Calculations on MgV3N (Pm-3m) (keeping the MgTi3N lattice) with DFT (LDA) yield a D(E) averaged from about 0.2 eV below to about 0.2 eV above EF of 1.737 states/eV per atom and a maximum site-projected spin moment of 0.000 μ_B.